DFT results

P-doped SiGe (F-43m, 7.3×10²⁰ cm⁻³, 3.12% of Si sites substituted), non-SOC calculation, ordered alloy host at its undoped r2SCAN lattice constants, periodic neutral impurity array by TASK on r²SCAN geometries (remark: the same calculation in HSE06 missed its lab check) => optical effective mass of the undoped host in the rigid-band approximation at the same electron concentration 0.353 m₀, unscreened plasma frequency ħω_p (rigid-band model of the undoped host, same electron density) 1.69 eV
3C-SiC (F-43m) containing 3.0×10²¹ cm⁻³ of substitutional Sb_Si (6.25% of the Si sublattice), neutral dopants in a periodic supercell, undoped r2SCAN lattice parameters, without SOC by HSE06 on r²SCAN geometries (remark: this method missed its lab check) => optical effective mass of the undoped host in the rigid-band approximation at the same electron concentration 0.402 m₀, unscreened plasma frequency ħω_p (rigid-band model of the undoped host, same electron density) 3.22 eV
3C-SiC (F-43m) containing 1.5×10²¹ cm⁻³ of substitutional As_C (3.12% of the C sublattice), neutral dopants in a periodic supercell, undoped r2SCAN lattice parameters, without SOC by r2SCAN (remark: the same calculation in HSE06 missed its lab check) => optical effective mass of the undoped host in the rigid-band approximation at the same electron concentration 0.372 m₀, unscreened plasma frequency ħω_p (rigid-band model of the undoped host, same electron density) 2.37 eV
Si3Ge (P-4m2) doped with 3.8×10²⁰ cm⁻³ phosphorus (3.12% of the Ge sites), non-SOC calculation, ordered alloy host at its undoped r2SCAN lattice constants, periodic neutral impurity array by LAK on r²SCAN geometries (remark: the same calculation in HSE06 missed its lab check; the sampled k-points may miss some valleys) => Drude effective mass of the pure host with as many conduction electrons on a homogeneous positive background 0.440 m₀, bare plasma energy of the jellium-doped host at the same electron density 1.09 eV
4H polytype of SiC (P6₃mc) with arsenic substituted for 6.25% of its silicon atoms (3.0×10²¹ dopants per cm³), neutral dopants periodically arranged on quasi-cubic sites (4 C neighbors, symmetry 3m), undoped lattice constants from r2SCAN, SOC omitted by r2SCAN (remark: the same calculation in HSE06 missed its lab check; another form is close in energy, and other methods may prefer it) => optical effective mass of the undoped host in the rigid-band approximation at the same electron concentration 0.509 m₀, unscreened plasma frequency ħω_p (rigid-band model of the undoped host, same electron density) 2.86 eV
Tl-doped Si (Fd-3m, 3.12 at.% substitutional Tl, 1.5×10²¹ cm⁻³), neutral dopants in a periodic supercell, undoped r2SCAN lattice parameters, without SOC by TASK on r²SCAN geometries (remark: the same calculation in HSE06 missed its lab check) => optical effective mass of the undoped host at the same hole concentration in the rigid-band approximation 0.362 m₀, unscreened ħω_p (undoped host, rigid bands, same hole concentration) 2.43 eV
Si3Ge (P-4m2) with As on 6.25% of the Ge sites (7.5×10²⁰ cm⁻³), ordered alloy, periodic array of neutral dopants, at the undoped r2SCAN lattice, no spin-orbit coupling by HSE06 on r²SCAN geometries (remark: this method missed its lab check; the sampled k-points may miss some valleys) => Drude effective mass of the pure host with as many conduction electrons on a homogeneous positive background 0.428 m₀, bare plasma energy of the jellium-doped host at the same electron density 1.56 eV
Si3Ge in the P-4m2 structure with 0.694% substitution of Si by In (2.5×10²⁰ cm⁻³), ordered alloy, periodic array of neutral dopants, site beside 2 Si and 2 Ge, at the undoped r2SCAN lattice, site symmetry mm2, no spin-orbit coupling by r2SCAN (remark: the same calculation in HSE06 missed its lab check; another form is close in energy, and other methods may prefer it) => optical effective mass of the undoped host at the same hole concentration in the rigid-band approximation 0.317 m₀, unscreened ħω_p (undoped host, rigid bands, same hole concentration) 1.05 eV
3C-SiC (F-43m) containing 1.5×10²¹ cm⁻³ of substitutional As_Si (3.12% of the Si sublattice), neutral dopants in a periodic supercell, undoped r2SCAN lattice parameters, without SOC by LAK on r²SCAN geometries (remark: the same calculation in HSE06 missed its lab check) => optical effective mass of the undoped host in the rigid-band approximation at the same electron concentration 0.379 m₀, unscreened plasma frequency ħω_p (rigid-band model of the undoped host, same electron density) 2.34 eV
2H-phase MoSe2 (P63/mmc) with 3.12% Ta-for-Mo substitution (dopant concentration 5.0×10²⁰ cm⁻³), periodically doped bulk layered solid, neutral dopants, cell held at the pristine r2SCAN+rVV10 size and shape, no spin-orbit interaction by r²SCAN on r²SCAN+rVV10 geometries (remark: the same calculation in HSE06 missed its lab check; the sampled k-points may miss some valleys) => hole optical effective mass (undoped host, same hole concentration, jellium background) 1.00 m₀, unscreened intraband plasma energy ħω_p of the undoped host cell charged with an equal number of holes in jellium 0.834 eV
Si3Ge (P-4m2) with P on 12.5% of the Ge sites (1.5×10²¹ cm⁻³), ordered alloy, periodic array of neutral dopants, at the undoped r2SCAN lattice, no spin-orbit coupling by r2SCAN (remark: the same calculation in HSE06 missed its lab check) => optical effective mass of the undoped host in the rigid-band approximation at the same electron concentration 0.461 m₀, unscreened plasma frequency ħω_p (rigid-band model of the undoped host, same electron density) 2.12 eV
Tl-doped SiGe (F-43m, 7.3×10²⁰ cm⁻³, 3.12% of Ge sites substituted), non-SOC calculation, ordered alloy host at its undoped r2SCAN lattice constants, periodic neutral impurity array by LAK on r²SCAN geometries (remark: the same calculation in HSE06 missed its lab check) => optical effective mass of the undoped host at the same hole concentration in the rigid-band approximation 0.334 m₀, unscreened ħω_p (undoped host, rigid bands, same hole concentration) 1.74 eV
2H-WS2 (P63/mmc) with Br on 6.25% of the S sites (2.3×10²¹ cm⁻³), bulk layered crystal, periodic array of neutral dopants, at the undoped r2SCAN+rVV10 lattice, no spin-orbit coupling by HSE06 on r²SCAN+rVV10 geometries (remark: this method missed its lab check; the sampled k-points may miss some valleys) => Drude effective mass of the pure host with as many conduction electrons on a homogeneous positive background 0.582 m₀, bare plasma energy of the jellium-doped host at the same electron density 2.33 eV
3C-SiC (F-43m) with Te on 1.56% of the Si sites (7.6×10²⁰ cm⁻³), periodic array of neutral dopants, at the undoped r2SCAN lattice, no spin-orbit coupling by HSE06 on r²SCAN geometries (remark: this method missed its lab check) => optical effective mass of the undoped host in the rigid-band approximation at the same electron concentration 0.362 m₀, unscreened plasma frequency ħω_p (rigid-band model of the undoped host, same electron density) 2.40 eV
4H-SiC (P63mc) with As on 2.08% of the Si sites (1.0×10²¹ cm⁻³), periodic array of neutral dopants, site beside 4 C (quasi-cubic), at the undoped r2SCAN lattice, site symmetry 3m, no spin-orbit coupling by LAK on r²SCAN geometries (remark: the same calculation in HSE06 missed its lab check; another form is close in energy, and other methods may prefer it) => optical effective mass of the undoped host in the rigid-band approximation at the same electron concentration 0.443 m₀, unscreened plasma frequency ħω_p (rigid-band model of the undoped host, same electron density) 1.77 eV
SiGe (F-43m) with Bi on 6.25% of the Ge sites (1.5×10²¹ cm⁻³), ordered alloy, periodic array of neutral dopants, at the undoped r2SCAN lattice, no spin-orbit coupling by HSE06 on r²SCAN geometries (remark: this method missed its lab check) => optical effective mass of the undoped host in the rigid-band approximation at the same electron concentration 0.380 m₀, unscreened plasma frequency ħω_p (rigid-band model of the undoped host, same electron density) 2.31 eV
3C-SiC (F-43m) containing 3.0×10²¹ cm⁻³ of substitutional Te_Si (6.25% of the Si sublattice), neutral dopants in a periodic supercell, undoped r2SCAN lattice parameters, without SOC by r2SCAN (remark: the same calculation in HSE06 missed its lab check) => optical effective mass of the undoped host in the rigid-band approximation at the same electron concentration 0.464 m₀, unscreened plasma frequency ħω_p (rigid-band model of the undoped host, same electron density) 4.24 eV
3C-SiC (F-43m) containing 1.8×10²¹ cm⁻³ of substitutional As_C (3.7% of the C sublattice), neutral dopants in a periodic supercell, undoped r2SCAN lattice parameters, without SOC by LAK on r²SCAN geometries (remark: the same calculation in HSE06 missed its lab check) => optical effective mass of the undoped host in the rigid-band approximation at the same electron concentration 0.388 m₀, unscreened plasma frequency ħω_p (rigid-band model of the undoped host, same electron density) 2.52 eV
3C-SiC (F-43m) containing 1.8×10²¹ cm⁻³ of substitutional Bi_Si (3.7% of the Si sublattice), neutral dopants in a periodic supercell, undoped r2SCAN lattice parameters, without SOC by r2SCAN (remark: the same calculation in HSE06 missed its lab check) => optical effective mass of the undoped host in the rigid-band approximation at the same electron concentration 0.381 m₀, unscreened plasma frequency ħω_p (rigid-band model of the undoped host, same electron density) 2.55 eV
In-doped SiGe (F-43m, 7.3×10²⁰ cm⁻³, 3.12% of Ge sites substituted), non-SOC calculation, ordered alloy host at its undoped r2SCAN lattice constants, periodic neutral impurity array by r2SCAN (remark: the same calculation in HSE06 missed its lab check) => optical effective mass of the undoped host at the same hole concentration in the rigid-band approximation 0.317 m₀, unscreened ħω_p (undoped host, rigid bands, same hole concentration) 1.78 eV
2H-MoSe2 (P63/mmc) with Re on 12.5% of the Mo sites (2.0×10²¹ cm⁻³), bulk layered crystal, periodic array of neutral dopants, at the undoped r2SCAN+rVV10 lattice, no spin-orbit coupling by LAK on r²SCAN+rVV10 geometries (remark: the same calculation in HSE06 missed its lab check) => optical effective mass of the undoped host in the rigid-band approximation at the same electron concentration 0.791 m₀, unscreened plasma frequency ħω_p (rigid-band model of the undoped host, same electron density) 1.88 eV
2H-MoSe2 (P63/mmc) substitutionally doped with vanadium to 3.2×10²⁰ cm⁻³ (2% of the molybdenum sites), periodically doped bulk layered solid, neutral dopants, cell held at the pristine r2SCAN+rVV10 size and shape, no spin-orbit interaction by r²SCAN on r²SCAN+rVV10 geometries (remark: the same calculation in HSE06 missed its lab check) => optical effective mass of the undoped host at the same hole concentration in the rigid-band approximation 0.960 m₀, unscreened ħω_p (undoped host, rigid bands, same hole concentration) 0.681 eV
Si3Ge (P-4m2) doped with 1.9×10²⁰ cm⁻³ phosphorus (1.56% of the Ge sites), non-SOC calculation, ordered alloy host at its undoped r2SCAN lattice constants, periodic neutral impurity array by LAK on r²SCAN geometries (remark: the same calculation in HSE06 missed its lab check; the sampled k-points may miss some valleys) => Drude effective mass of the pure host with as many conduction electrons on a homogeneous positive background 0.444 m₀, bare plasma energy of the jellium-doped host at the same electron density 0.765 eV
SiGe (F-43m) with Al on 6.25% of the Si sites (1.5×10²¹ cm⁻³), ordered alloy, periodic array of neutral dopants, at the undoped r2SCAN lattice, no spin-orbit coupling by TASK on r²SCAN geometries (remark: the same calculation in HSE06 missed its lab check) => optical effective mass of the undoped host at the same hole concentration in the rigid-band approximation 0.321 m₀, unscreened ħω_p (undoped host, rigid bands, same hole concentration) 2.51 eV
4H polytype of SiC (P6₃mc) with arsenic substituted for 2.08% of its carbon atoms (1.0×10²¹ dopants per cm³), periodic supercell, dopant charge state q = 0, h site next to 4 Si, undoped r2SCAN cell parameters, site point group 3m, SOC not included by LAK on r²SCAN geometries (remark: the same calculation in HSE06 missed its lab check; another form is close in energy, and other methods may prefer it) => optical effective mass of the undoped host in the rigid-band approximation at the same electron concentration 0.443 m₀, unscreened plasma frequency ħω_p (rigid-band model of the undoped host, same electron density) 1.77 eV
3C-SiC (F-43m) containing 1.8×10²¹ cm⁻³ of substitutional Te_Si (3.7% of the Si sublattice), regular array of uncharged dopant atoms, r2SCAN-optimized cell of the undoped host, site point group -43m, spin-orbit effects omitted by HSE06 on r²SCAN geometries (remark: this method missed its lab check; another form is close in energy, and other methods may prefer it) => optical effective mass of the undoped host in the rigid-band approximation at the same electron concentration 0.413 m₀, unscreened plasma frequency ħω_p (rigid-band model of the undoped host, same electron density) 3.46 eV
SiGe (F-43m) with P on 3.7% of the Ge sites (8.7×10²⁰ cm⁻³), ordered alloy, periodic array of neutral dopants, at the undoped r2SCAN lattice, no spin-orbit coupling by HSE06 on r²SCAN geometries (remark: this method missed its lab check) => optical effective mass of the undoped host in the rigid-band approximation at the same electron concentration 0.368 m₀, unscreened plasma frequency ħω_p (rigid-band model of the undoped host, same electron density) 1.80 eV
SiGe (F-43m) with B on 3.7% of the Ge sites (8.7×10²⁰ cm⁻³), ordered alloy, periodic array of neutral dopants, at the undoped r2SCAN lattice, no spin-orbit coupling by TASK on r²SCAN geometries (remark: the same calculation in HSE06 missed its lab check) => optical effective mass of the undoped host at the same hole concentration in the rigid-band approximation 0.301 m₀, unscreened ħω_p (undoped host, rigid bands, same hole concentration) 1.99 eV
Si3Ge (P-4m2) doped with 7.5×10²⁰ cm⁻³ phosphorus (2.08% of the Si sites), ordered alloy, periodic array of neutral dopants, site beside 4 Si, at the undoped r2SCAN lattice, site symmetry -42m, no spin-orbit coupling by TASK on r²SCAN geometries (remark: the same calculation in HSE06 missed its lab check; another form is close in energy, and other methods may prefer it; the sampled k-points may miss some valleys) => Drude effective mass of the pure host with as many conduction electrons on a homogeneous positive background 0.432 m₀, bare plasma energy of the jellium-doped host at the same electron density 1.55 eV
niobium-doped 2H-MoSe2 (P63/mmc) at a doping concentration of 2.0×10²¹ cm⁻³ (12.5% of Mo sites), periodically doped bulk layered solid, neutral dopants, cell held at the pristine r2SCAN+rVV10 size and shape, no spin-orbit interaction by HSE06 on r²SCAN+rVV10 geometries (remark: this method missed its lab check; the sampled k-points may miss some valleys) => hole optical effective mass (undoped host, same hole concentration, jellium background) 0.940 m₀, unscreened intraband plasma energy ħω_p of the undoped host cell charged with an equal number of holes in jellium 1.72 eV
3C-SiC (F-43m) containing 1.5×10²¹ cm⁻³ of substitutional Te_Si (3.12% of the Si sublattice), regular array of uncharged dopant atoms, r2SCAN-optimized cell of the undoped host, site point group -43m, spin-orbit effects omitted by HSE06 on r²SCAN geometries (remark: this method missed its lab check; another form is close in energy, and other methods may prefer it) => optical effective mass of the undoped host in the rigid-band approximation at the same electron concentration 0.402 m₀, unscreened plasma frequency ħω_p (rigid-band model of the undoped host, same electron density) 3.22 eV
2H-phase MoSe2 (P63/mmc) with 4.17% Ta-for-Mo substitution (dopant concentration 6.7×10²⁰ cm⁻³), periodically doped bulk layered solid, neutral dopants, cell held at the pristine r2SCAN+rVV10 size and shape, no spin-orbit interaction by LAK on r²SCAN+rVV10 geometries (remark: the same calculation in HSE06 missed its lab check; the sampled k-points may miss some valleys) => hole optical effective mass (undoped host, same hole concentration, jellium background) 0.993 m₀, unscreened intraband plasma energy ħω_p of the undoped host cell charged with an equal number of holes in jellium 0.967 eV